DFT results

[r2SCAN-D4/SMD//B3LYP-D4 with no outer waters] the aqueous equilibrium [In(C2H3N3)(H2O)5]³⁺ + C2H3N3 ⇌ [In(C2H3N3)2(H2O)4]³⁺ + H2O, ligand, in any protonation state: 1,2,4-triazole (remark: the same calculation in ωB97M-V/SMD missed its lab check; the method's mean absolute error on like measurements is 8.8 log units): lg K for complex formation at 25 °C = 0.9
[HSE06 ΔSCF] monoclinic HfO2(001)/amorphous SiO2 stack, mean line of the regular Hf atoms inside the monoclinic HfO2 in a stack (remark: one small model of the interface): difference of the Hf 4f binding energy from that of gaseous HfF4 (the solid's counted from the valence band maximum of monoclinic HfO2, and the gas's from the vacuum level) = -11.63 eV
[LAK] TiN(001)/a-Ta2O5/TiN(001) stack with 5.2 excess O nm⁻² and an interstitial H, 10.4 Å from the electrode's outer plane at interface 2, in the amorphous Ta2O5, 8.6×10¹³ per cm² (remark: one site in one model): stable charge state for E_F at the electrode Fermi level = 1 e, electrons donated by the defect to the electrode (Bader) = 0.29, Q_Bader(H) = 0.61 e
[r2SCAN with HSE06 band edges] bixbyite Sc2O3, P_O (remark: the host's gap may be too narrow; this method missed its lab check): transition level ε(3+/+) measured from the VBM = 2.61 eV, transition level ε(3+/+) measured down from the CBM = 3.08 eV, transition level ε(+/-) measured from the VBM = 3.48 eV, transition level ε(+/-) measured down from the CBM = 2.21 eV
[r2SCAN-D4//ωB97X-D3(BJ)] fragmentation of gaseous Al(OAc)2 into Al(OAc) and OAc⁻ upon electron capture (remark: not checked against measurements): reaction threshold energy from thermochemistry at 0 K = 1.02 eV
[HSE06] cubic BaNbO3, r2SCAN structure: ⟨v_F⟩ = 7.93 ×10⁵ m/s
[HISS] an O dangling bond (backed by one Si) near the interface of amorphous SiO2 on monolayer MoS2, 0.5 Å into the amorphous SiO2 from interface 1 (remark: one site in one model; includes a wider rearrangement of the stack; not converged with the cell's size; the same calculation in HSE06 missed its lab check): effective correlation energy U_eff at charge state 0 = -0.59 eV
[r2SCAN+rVV10] a C dangling bond (backed by three Si) near the interface of SiO2 on the polar faces of 4H-SiC (model 4), 0.8 Å into the 4H-SiC from interface 2, the C face, (000-1), of 4H-SiC against SiO2, total charge 0, reaction: C• + H2 → C-H + H (remark: one path at one site in one model; the reactants have a lower arrangement; the products have a lower arrangement; the same calculation in HSE06 missed its lab check): E_FS − E_IS = -0.34 eV
[HSE06 on r2SCAN geometries] a-InGaZnO (In:Ga:Zn = 1:1:4), Zn atom (bonded to 5 O; 3.07 Å from the defect) at an O vacancy (charge +2; the missing O was bonded to 1 In and 3 Zn; nearest metals Zn at 2.4 Å, Zn at 2.4 Å, Zn at 2.4 Å, In at 2.6 Å and Zn at 3.1 Å) (remark: such values missed their lab check; a learned potential made the glass; includes a lasting rearrangement of the glass): ⁶⁷Zn NMR quadrupolar coupling parameter C_Q = 23.3 MHz
[r2SCAN on r2SCAN+rVV10 geometries] uncovered (110) face of molybdenum, surface Mo atom (bonded to H and 10 Mo, and to 2 C of the adsorbate; 0.1 Å above the adsorbate-free surface's top heavy atom) beside intact adsorbed butanal, coverage 0.89 per nm²: ground-state Bader charge of Mo = 0.22 e, q_Bader(Mo) with the core hole (hole charge included) = -0.22 e
[CCSD(T)//PBE0-D3(BJ)] gas-phase reaction SeH2 + H2O → SeH(OH) + H2 (remark: not checked against measurements; the barrier from the reactants' complex may be much higher): enthalpy of activation, ΔH‡, at T = 298 K for a single step, with separated reactants as the zero of enthalpy = 379.0 kJ/mol
[ωB97X-D3(BJ)] gaseous AlF2⁻, singlet, anion of: aluminium difluoride: harmonic vibrational frequency of mode 1 of 3 (ascending order) = 256 cm⁻¹, harmonic vibrational frequency of mode 2 of 3 (ascending order) = 631 cm⁻¹, harmonic vibrational frequency of mode 3 of 3 (ascending order) = 653 cm⁻¹
[HSE06 (relaxed in HSE06)] fluorine incorporated in place of oxygen in an amorphous oxide of In, Ga and Zn in the atomic ratio 3:1:1, at an O site originally bonded to In at 2.06 Å, In at 2.06 Å, In at 2.17 Å, Fermi level at the conduction band minimum, against ½F2 and ½O2 (remark: a learned potential made the glass; not checked against measurements; one site in one model): defect formation energy, q = -1 = -0.58 eV
[scalar-relativistic r2SCAN] an isolated pair of neutral Cd and Ba atoms, lowest electronic state found, classical scattering by the repulsive part of the potential, Cd striking Ba at rest, by laboratory energy (remark: not checked against measurements): stopping cross section due to elastic nuclear collisions at 182 eV = 510 eV Å², stopping cross section due to elastic nuclear collisions at 546 eV = 978 eV Å², stopping cross section due to elastic nuclear collisions at 1819 eV = 1870 eV Å², stopping cross section due to elastic nuclear collisions at 5456 eV = 3010 eV Å²
[r²SCAN] amorphous In-Ga-Zn oxide (In:Ga:Zn = 10:1:1), Ga atom (bonded to 4 O; to 5 O without the defect; 3.80 Å from the defect) at interstitial H (charge +1; as a hydroxyl; nearest metals Zn at 2.4 Å, In at 2.6 Å, Ga at 2.6 Å, In at 2.7 Å and In at 2.8 Å) (remark: such values missed their lab check; a learned potential made the glass): ⁷¹Ga quadrupolar coupling constant C_Q = 20.7 MHz, asymmetry η_Q of the quadrupole coupling tensor = 0.26
[CCSD(T)//PBE0-D3(BJ)] gas-phase reaction SbMe3 + H2O → SbMe2(OH) + CH4 (remark: not checked against measurements; the barrier from the reactants' complex may be much higher): enthalpy of activation, ΔH‡, at T = 298 K for a single step, with separated reactants as the zero of enthalpy = 185.6 kJ/mol
[rev-vdW-DF2] the reaction Ir(CH2CHCH2)2(CH2CHCH)* → Ir(CH2CHCH2)2* + CH2CHCH* on Si-terminated IrSi(011) (axes b < a < c) (remark: this method missed its lab check): reaction barrier measured from the adsorbed reactant = 0.85 eV
[rev-vdW-DF2] Ti-substitutional Hf in freestanding ML TiS3: stable defect charge q (E_F = midgap) = 0.00 e
[r2SCAN+rVV10] orthorhombic Pca2_1 HfO2 with Y and Ce on 6.25% and 3.12% of the cation sites and compensating V_O on 1.56% of the O sites, stress-free, one quasi-random Hf29Y2CeO63 cell: effective coordination number of yttrium = 6.8, average length of bonds to Y = 2.275 Å, effective coordination number of hafnium = 6.7, average length of bonds to Hf = 2.129 Å, effective coordination number of cerium = 6.4, average length of bonds to Ce = 2.268 Å
[LAK on r2SCAN geometries] a-InGaZnO (In:Ga:Zn = 2:2:1), Ga atom (bonded to 4 O at 1.80 to 1.93 Å), defect-free, quenched sample 4 (remark: such values missed their lab check; a learned potential made the glass): ⁷¹Ga quadrupolar coupling constant C_Q = 24.3 MHz
[r2SCAN+rVV10] initially bare In2O3(111) slab in the bixbyite structure with 5.1 O/nm² removed and 2 Br added in place of each, 1.78 nm² cell (remark: a rebuilt layer, which a real surface needn't reach): surface-modification-induced change in vacuum level relative to the electrostatic potential at the slab center = 1.77 eV
[r2SCAN+rVV10//rev-vdW-DF2] surface reaction BH2Cl_ads → BHCl_ads + H_ads on single-crystal W(110) (remark: not checked against measurements): surface reaction energy ΔE, each adsorbate in its own cell = -0.16 eV
[harmonic transition-state theory on r2SCAN+rVV10//rev-vdW-DF2] surface reaction TaI5(ads) + SiI3(ads) → TaI4(ads) + SiI4(ads) on Si-terminated TaSi2(10-12) (remark: the same calculation in rev-vdW-DF2 missed its lab check on barriers; close to its periodic image, so may depend on the cell's size; a lower path, on which other bonds change too, may exist; the barrier may be far too high, as the path may not begin at the reactant's lowest pose; further bonds break past the saddle): log10 of the forward rate constant in s⁻¹ at 200 °C, per site at unit coverages = 3.7, log10 of the forward rate constant in s⁻¹ at 300 °C, per site at unit coverages = 5.3, log10 of the forward rate constant in s⁻¹ at 400 °C, per site at unit coverages = 6.4, log10 of the site-normalized backward rate constant in s⁻¹ at unit coverages, 300 °C = 7.5
[LDA on r2SCAN geometries] GaN [F-43m, no. 216], four-layer ABAB-stacked (hexagonal) inclusion on (111), both faces together (remark: not checked against measurements): planar fault energy = -82.5 mJ/m²
[transition-state theory on rev-vdW-DF2//r2SCAN+rVV10] amorphous Si3N4 with 4.3 NH2 and 4.3 NH per 100 Å² of surface, reaction [C5H8O2]H* + RuO4 → [C5H8O2]ORuO2(OH)* at a full inhibitor layer of pivalic acid (bound by tBuCOOH + NH2* → C5H9O2* + NH3; 3.4 per nm²), less one molecule per cell,, 1.16 nm² cell, gas at 10 Pa (remark: not checked against measurements; an unconfirmed saddle; its edge-sharing tetrahedra may be unusually reactive; one patch of a glass that a learned potential made; the slab has a lower form; with estimated vibrations): log10(r_net / s⁻¹) per site at 150 °C, competing reactions neglected = -6.9, log10(r_net / s⁻¹) per site at 250 °C, competing reactions neglected = -5.5, log10(r_net / s⁻¹) per site at 350 °C, competing reactions neglected = -5.0
[ωB97M-V/SMD//B3LYP-D4] aqueous cleavage of the Si-C bond of Si(OH)3-CH2SiH3 (a cluster model of SiC or SiCO) by HF with H3O⁺, 3 further explicit waters, etchant at 1 mol/L, its parts already together, dissociative path (remark: this method missed its lab check; no saddle was found, so a constrained structure stands in for it; in ωB97M-V/SMD it lies below a neighboring minimum, so is no barrier from that side): Gibbs energy ΔG at 25 °C of the third TS referenced to the separated reactants (Si–F bond formation accompanied by 2 hydrogen transfers) = 114.7 kJ/mol
[PBE0-D3(BJ)/SMD//B3LYP-D4] the aqueous cleavage of the Si-O bond of Si(CH3)(OH)2-OH (a cluster model of a low-k organosilicate) by H3PO4, 3 further explicit waters, etchant at 1 mol/L, associative path (remark: this method missed its lab check): ΔG_RC relative to isolated reactants (T = 25 °C) = 7.5 kJ/mol, Gibbs free energy of the first transition state (Si-O bond formation and H transfer) relative to the separated reactants at 25 °C = 70.6 kJ/mol, G(first intermediate, adduct) − G(separated reactants) at 25 °C = 52.0 kJ/mol, free energy of intermediate 2 (an adduct) with respect to the isolated reactants at 25 °C = 59.6 kJ/mol, ΔG of the product complex vs. separated reactants (25 °C) = -0.2 kJ/mol
[ωB97M-V/SMD//B3LYP-D4 with 12 explicit outer waters] [Co(C3H4N2)(OH)(H2O)4]²⁺ in aqueous solution, octahedral, singlet, ligand bound by 1 ring N, protonated at ring N; ligand, in any protonation state: pyrazole: total IAO charge of the explicit outer hydration shell = 0.61 e
[HSE06-D3(BJ)//r2SCAN+rVV10] amorphous Ta2O5 film surface with an areal OH density of 4.7/nm², reaction Ru(PhEt)(Et-chd) → RuC8H12* + C8H10* (Ru(PhEt)(Et-chd) = (1-ethyl-1,4-cyclohexadiene)(ethylbenzene)ruthenium), 1.27 nm² cell (remark: r2SCAN+rVV10 missed its lab check on barriers; a lower path may exist; crowded by its periodic images; one patch of a glass that a learned potential made; the saddle may be that of another motion; the slab has a lower form): activation barrier from the adsorbed state = 1.92 eV, E_TS relative to the separated reactants = 0.22 eV
[ωB97M-V//ωB97X-D3(BJ)] gaseous NiCl2(SMe2), name: dichloro(dimethyl sulfide)nickel: spin multiplicity of the ground state = 3
[r2SCAN+rVV10] hydroxylated m-HfO2(-111) with terminal and bridging OH coverages of 2.3 and 2.3 nm⁻², surface Hf atom (bonded to 6 O, and to C of the adsorbate; 1.6 Å below the adsorbate-free surface's top heavy atom) beside intact adsorbed pyrrole, coverage 0.76 per nm²: distance from Hf to its nearest bonded O neighbour = 2.05 Å, largest bonded Hf–O distance = 2.20 Å, d(Hf–C_ads) = 2.74 Å
[r2SCAN+rVV10] trisilylamine adsorbed on bare α-Al2O3(0001), coverage 0.73 per nm², intact (remark: at best metastable, as a reacted form is lower in r2SCAN+rVV10): net Bader charge of the adsorbate = 0.00 e, vacuum energy level shift on adsorption = -0.04 eV